First-principles data

r2SCAN gives the magnesium tantalum carbide Mg6Ta10C15 [Im-3m, cubic] a formation enthalpy of -0.3 eV/atom.